PBEsol gives KBiTi2O6 (R3, No. 146) a strong optical absorption onset E_onset at 10 μm⁻¹ of 3.042 eV, a R at 589 nm of 22.58 %, an index of refraction at 589 nm of 2.811, an optical extinction coefficient at a wavelength of 589 nm of 0.000, an index of refraction at 193 nm of 1.810 and an optical extinction coefficient at a wavelength of 193 nm of 1.633. r2SCAN predicts that LiScTe2 (P-3m1, No. 164) has a volume of 26.0 Å^3/atom. MACE-MPA-0 (machine-learned potential) gives Co4Pd3Ir (Immm, No. 71) a polycrystalline shear modulus in the Voigt-Reuss-Hill approximation of 88.71 GPa, an E_VRH of 231.6 GPa, a Poisson's ratio (Hill) of 0.305, a polycrystalline longitudinal sound velocity of 5.197 km s⁻¹, a polycrystalline transverse sound velocity of 2.751 km s⁻¹ and a ΘD (elastic) of 387.0 K. r2SCAN+D3(BJ) predicts that C2H10N2S5 (P21212, No. 18) has a volume of 13.2 Å^3/atom. PBEsol predicts that KHf2PbSe6 (C2/c) has a formation energy per atom of -0.99 eV per atom. EAM (force field) gives hcp Pt (P63/mmc, No. 194) a polycrystalline shear modulus in the Voigt-Reuss-Hill approximation of 31.48 GPa, an E_VRH of 90.96 GPa, an E − E_fcc of 3.00 meV atom⁻¹ and a Poisson's ratio (Hill) of 0.445. When Pt (fcc, Fm-3m) is measured, the Young's modulus is 170 GPa (293 K) and the Poisson's ratio is 0.39 (293 K). When Pt (phase not stated) is measured, the shear modulus is 61 GPa (78 K, wire, torsional oscillation). HSE06 gives LaNiGaSi (Cmcm, No. 63) a ΘD (elastic) of 373.6 K. MACE-MPA-0 (machine-learned potential) predicts that Lu2AlNbO7 (Cm, No. 8) (ε_biax = +1.6% in the (001) plane, all other strains zero) has a strain-induced change in total energy of 6.612 meV atom⁻¹ and a mean in-plane normal stress in the tension-positive convention of 4.453 GPa. EAM (force field) gives CoNi12Au3 (P4/mmm, No. 123) a C44 of 81.00 GPa, a Poisson's ratio (Hill) of 0.339, a polycrystalline longitudinal sound velocity of 4.428 km s⁻¹, a polycrystalline transverse sound velocity of 2.185 km s⁻¹ and a ΘD (elastic) of 318.9 K. MS-B86bl predicts that Ba4BiTe2Br (I4/mmm) has a volume of 44.9 Å^3/atom. HSE06 gives Y2PN2 (I4/mmm, No. 139) a formation energy per atom of -0.56 eV per atom. PET-OMAD-S (machine-learned potential) gives Zn3N2 (P-3m1) a volume of 10.8 Å^3/atom.